Within rVV10, PbSnS2 [Amm2] is found to have an atomic volume of 26.1 A^3/atom.
Within DFT-r2SCAN, Al3B2As4Sb [Cm] is found to have an atomic volume of 20.0 A^3/atom.
ordered Mg0.625Zn0.375S [Pm] was studied in DFT-r2SCAN, where its atomic volume equals 21.4 A^3/atom.
Within DFT-HSE06, SrAg2GeS2Se2 [P1] (P1 ordering, 50% unlike pairs) is found to have an atomic volume of 24.4 A^3/atom.